First-principles data

1. SrFe2O4 [P-1]: r2SCAN+U calculated minimum direct band gap 1.89 eV
2. O₆Tl₃V [Cm]: HSE06 hybrid DFT calculated minimum direct band gap 1.72 eV
3. lutetium(III) selenide [R-3c]: optB86b-vdW calculated minimum direct band gap 2.13 eV
4. CoF₄Li [P2₁/c]: r2SCAN+U calculated minimum direct band gap 2.78 eV
5. TlHoF4 [Cmcm]: HSE06 hybrid DFT (remark: 4f levels left out) calculated minimum direct band gap 5.75 eV
6. manganese disulfide [R-3m]: r2SCAN+rVV10 calculated minimum direct band gap 0.72 eV
7. NaCdF3 [R3c]: HSE06 hybrid DFT calculated minimum direct band gap 5.59 eV
8. PIBr2 [Pnma]: r2SCAN+D4 calculated minimum direct band gap 2.95 eV
9. F₆HgLuNa [P-62c]: PBE0 calculated minimum direct band gap 5.71 eV, density ρ 7.81 g/cm^3
10. tantalum dioxychloride [Cmmm]: r2SCAN+rVV10 calculated minimum direct band gap 3.03 eV
11. CuLiSe [P4/nmm]: r2SCAN meta-GGA calculated minimum direct band gap 1.17 eV
12. sodium cyanamide [C2/m]: HSE06 hybrid DFT calculated minimum direct band gap 4.72 eV